Computed values

Task: estimate the r²SCAN+D3(BJ) result for CuGa₂AsS₂ [I4̄m2, no. 119].
Answer: volume 19.7 Å³/atom

Task: estimate the DFT (PBEsol) result for BaCo₂Sn₂ [I4/mmm, no. 139].
Answer: volume 22.0 Å³/atom

Task: estimate the DFT (PBEsol) result for Ni₂CuAl [I4/mmm, no. 139] (+1% biaxial strain in the (001) plane) (remark: without LO-TO splitting).
Answer: highest zone-center phonon frequency 333 cm-1

Task: estimate the v2-sregTM result for PtCoO₂ [R3̄m, no. 166] (-1.2% biaxial strain in the (0001) plane).
Answer: mean Fermi velocity 6.629 10⁵ m/s

Task: estimate the r2SCAN meta-GGA result for La₂RhSe [R3̄m, no. 166].
Answer: phonon-limited resistivity at 300 K 41.9 μΩ cm

Q: What does HSE06 hybrid DFT give for IrGe [P4/nmm, no. 129]?
A: The density of states within about 0.2 eV of the Fermi level is 0.530 states/eV per atom and the mean Fermi velocity is 5.951 10⁵ m/s.

Task: estimate the DFT (PBEsol) result for BaAu2 [P6/mmm] (remark: doubtful).
Answer: density of states within about 0.2 eV of the Fermi level 0.363 states/eV per atom and mean Fermi velocity 5.856 10⁵ m/s

Task: estimate the r2SCAN meta-GGA result for ZrAl2Si [I-4m2].
Answer: lattice constant a 3.898 Å, lattice constant c 8.644 Å, density 4.381 g/cm³ and mean distance to the nearest neighbour 2.756 Å

Q: What does r2SCAN meta-GGA give for W3Zn2CdAl6 [Fmmm]?
A: The density of states within about 0.4 eV of the Fermi level is 0.094 states/eV per atom.

Task: estimate the PET-OMat-S (machine-learned potential) result for MnFeAgAl₃ [I4/mmm, no. 139].
Answer: volume 13.9 Å³/atom

Q: What does r2SCAN meta-GGA give for Mo₈Pd [I4/mmm, no. 139] (on the lattice of Nb8Pd)?
A: The mean distance to the nearest neighbour is 2.766 Å and the mean distance from the Mo site to its first shell of neighbours is 2.948 Å.

Task: estimate the HSE06 hybrid DFT result for Cs₂Mg₂Si₂O₇ [P3̄1m, no. 162].
Answer: calculated smallest direct gap 6.215 eV

Q: What does HSE06 hybrid DFT give for CdHg₄Se₄Te [Imm2, no. 44]?
A: The formation energy is -0.38 eV/atom.

Q: What does HSE06 hybrid DFT give for LiFeCl₆ [P1̄, no. 2] (on the lattice of LiRuCl6)?
A: The calculated band gap is 0.93 eV.

Task: estimate the rev-vdW-DF2 result for Ag2InGaTe4 [I-4] (remark: doubtful: the pseudopotential, basis or grid may have caused an error; without LO-TO splitting).
Answer: highest zone-center phonon frequency 178 cm-1

Q: What does r²SCAN0 give for Pb2MgSnS4 [P2/m] (on the lattice of Pb2MgSnSe4)?
A: The calculated band gap is 1.44 eV.

Task: estimate the GW (G₀W₀@HSE06) result for In₂Ga₂AlP₅ [R3m, no. 160].
Answer: calculated band gap 2.07 eV

Q: What does HSE06 hybrid DFT give for Y₃GaSe₂ [Immm, no. 71]?
A: The calculated band gap is 0.00 eV.

Task: estimate the PBE0-1/3 result for Zr₄Si₄Se₃S [I4mm, no. 107] (remark: doubtful: it includes the strain energy of another functional's geometry).
Answer: energy of mixing from ZrSiS and ZrSiSe in the P4/nmm structure 9.216 meV/atom

Task: estimate the optB88-vdW result for Sn₃S₅Te [P3m1, no. 156].
Answer: volume 25.3 Å³/atom

Q: What does CHGNet 0.3.0 (machine-learned potential) give for chalcopyrite copper indium ditelluride (remark: without LO-TO splitting)?
A: The highest zone-center phonon frequency is 144 cm-1.

Q: What does BEEF-vdW give for SrPbCu₂Sb₂ [P3̄m1, no. 164]?
A: The volume is 26.5 Å³/atom.

Task: estimate the r2SCAN meta-GGA result for RuNbCN [Amm2] (on the lattice of RuMoCN) (remark: doubtful: the average over energy may be far from the value at the Fermi level itself, and can even change the other way).
Answer: density of states within about 0.2 eV of the Fermi level 0.463 states/eV per atom

Task: estimate the HSE06 hybrid DFT result for BaPt2Ni [R-3m] (on the lattice of BaIr2Ni).
Answer: density of states within about 0.2 eV of the Fermi level 0.533 states/eV per atom and mean Fermi velocity 6.311 10⁵ m/s